{"formula": "amorphous SiO2 film surface with an areal OH density of 4.1/nm²", "case": "reaction O-H* + Ir(acac)3 → O-Ir(acac)2* + Hacac (Ir(acac)3 = tris(acetylacetonato)iridium) at a full inhibitor layer of (dimethylamino)trimethylsilane (bound by SiMe3(NMe2) + H* → SiC3H9* + C2H7N; 2.8 per nm²), less one molecule per cell,, in-plane cell area 1.45 nm², pressure of the gas 10 Pa", "xc": "transition-state theory on HSE06-D3(BJ)//r2SCAN+rVV10", "remark": "not checked against measurements; one patch of a glass that a learned potential made; the slab has a lower form; with estimated vibrations", "Arrhenius activation energy of desorption of the gaseous product (250 °C) [eV]": 0.75, "log10 of the rate constant of desorption of the gaseous product in s⁻¹ (250 °C)": 10.6}